DFT results

When Ni2AuSn (I4/mmm) is calculated with GGA-PBEsol, the compression modulus is 172 GPa.
We ran r²SCAN on the (101) surface of Ti3Ru2Cu (P4/mmm) (8.7 Å film) and found that its DOS near EF (about ±0.2 eV) is 0.892 states/eV per atom.